DFT results

| Crystal | Case | Theory | Remark | Distance from the attacked Si to the molecule's Br [Å] |
|---|---|---|---|---|
| hydrogenated amorphous silicon-carbon alloy (a-SiC:H) with 42 at.% H (model composition Si40C44H60) | reaction Si-CH3 + HBr → Si-Br + CH4 of one molecule with one Si-CH3 bond, at one 1.89 Å bond picked for a low product, with the attacked Si bonded to 4 C, and the leaving C to 3 H and 1 Si at angles of 104°, 109° and 122° to the bond, in the product | r2SCAN+rVV10 | the glass is a bond-switching model | 2.31 |